DFT results

RuOF4(ads) → RuF4(ads) + O(ads) on Ru(0001) at a F precoverage of 11.8 nm⁻² (1.02 nm² cell) was studied in rev-vdW-DF2 (remark: this method missed its lab check on clean surfaces' barriers), where its activation energy (E<sub>a</sub>) relative to the adsorbed reactant state equals 1.18 eV and its apparent activation energy relative to the gas-phase reactant equals 0.94 eV.
Within DFT-PBEsol, rs-Al<sub>0.67</sub>Sc<sub>0.33</sub>N with 8.33 cation% Zn and 8.33 cation% Hf (stress-free, one quasi-random Al24Sc16Hf4Zn4N48 cell) (remark: not checked against measurements) is found to have a cell length a of 4.280 Å.
An O atom (bonded to 3 In and 1 Ga; 4.00 Å from the defect) at interstitial H (charge +1; as a hydroxyl; nearest metals In at 2.6 Å, Ga at 2.6 Å, Ga at 2.7 Å, In at 2.9 Å and In at 2.9 Å) in amorphous InGaO_x (In/Ga = 3/1) was studied in HSE06 on r2SCAN geometries (remark: such values missed their lab check; a learned potential made the glass), where its electric quadrupole coupling constant C_Q of the O-17 nucleus equals 1.62 MHz.
Within rev-vdW-DF2, the reaction acac* → CH3C(CH)O* + CH3CO* on Al/Ru-terminated RuAl(110) (acac: acetylacetonate) (remark: this method missed its lab check) is found to have an activation energy (E<sub>a</sub>) relative to the adsorbed reactant state of 0.74 eV.